DFT results

Q: What does SevenNet-0 (machine-learned potential) give for Rb2SrCaBr6 (P2_1/c)?
A: The formation energy is -2.09 eV/atom.

Q: What does r²SCAN give for InP3O9 (Cc) (-1% biaxial strain in the (001) plane)?
A: The lattice parameter a is 13.48 Å, the b-axis length is 6.545 Å, the lattice parameter c is 9.724 Å, the mass per unit volume is 3.420 g/cm³, the average distance from each atom to its closest neighbor is 1.554 Å and the shortest O–neighbor distance in the first coordination shell is 1.476 Å.
In the lab, unstrained InP3O9 (monoclinic, Cc) shows a density of 3.44 g/cm³ (calculated from lattice parameters).